Computed values

Within HSE03, YTiVIr₂ (I4̄m2, #119) is found to have a density of states within about 0.2 eV of the Fermi level of 0.549 states/eV per atom.
Within r2SCAN, BaLaMn₂S₅ (P4/mmm, #123) (-1.5% (001) biaxial strain) is found to have a density of states within about 0.2 eV of the Fermi level of 0.181 states/eV per atom, a spin polarisation near the Fermi level of 63.14 % and a largest spin moment on one atom of 3.897 μB.